DFT (PBEsol) gives interstitial C at the asymmetric 22° grain boundary (10 -9 -1 7)/(5 -11 6 7) in hcp Ru (site ranked 9 of 101 from the most stable by a learned potential, 0.84 solute atoms per nm²) (remark: not checked against measurements; it moved off that site as it relaxed) a solute segregation energy with respect to the most stable solute site in bulk Ru (negative for attraction) of -1.65 eV.